Calculated properties

Task: estimate the OFR2 result for Pt2Pd2Ni2AlGa [Pmmm] (1 + 1 superlattice) (remark: doubtful: it includes the strain energy of another functional's geometry).
Answer: formation enthalpy -0.51 eV atom⁻¹